DFT results

Formula; Symmetry; Case; Functional; Remark; Substitution energy E_sub [eV]
tetragonal AgCuHgGeTe4; No. 82; Ga_Hg, 1 in 5; vdW-DF-C09; doubtful: it includes the strain energy of another functional's geometry; -0.2
monoclinic NbMoGe4; No. 12; Cr_Mo, 1 in 6; r2SCAN; -; 1.2
Y2AsSb; R-3m; Hf substituting for Y, 1 in 14; PET-OMat-S (machine-learned potential); -; 1.3
orthorhombic Sr2SnO4; No. 64; Bi_Sn, 1 in 4; MACE-MPA-0 (machine-learned potential); -; 2.3
tetragonal ScTiAl6; No. 123; Si_Al (next to 8 Al, 2 Sc and 2 Ti), 1 in 24; r²SCAN-L; doubtful: it includes the strain energy of another functional's geometry; 0.6
rock-salt MgSe; No. 225; Te_Mg, 1 in 27; PBEsol; -; 4.5
BaSrTiSe4; P21/m; Nb substituting for Ti, 1 in 4; r2SCAN; -; 1.9
tetragonal Y5Zn2Bi; No. 140; Pd_Zn, 1 in 8; r²SCAN+SOC; doubtful: it includes the strain energy of another functional's geometry; -1.1
CdHg3Te4; P-4m2; Au substituting for Hg (site 2 of 2), 1 in 12; WC; doubtful: it includes the strain energy of another functional's geometry; 0.6
triclinic ordered Si0.5Ge0.5; No. 1; Ga_Si (site 6 of 7), 1 in 14; PET-OMAD-S (machine-learned potential); -; 0.1
Cu3PSe4; Pmn21; Hg substituting for Cu (site 1 of 2), 1 in 12; r²SCAN+D3(BJ); doubtful: it includes the strain energy of another functional's geometry; 1.1
rhombohedral RbZn2BO3Br2; No. 155; S_Br, 1 in 8; PBEsol; -; 2.8